Simulation summary

Formula; Space group; Method; Remark; Mixing energy relative to Al₄PSb₃ and In₄PSb₃ in the R3m structure [meV per atom]
AlIn₇P₂Sb₆; Pm, no. 6; hybrid DFT (HSE06); doubtful: it includes the strain energy of another functional's geometry; 18.58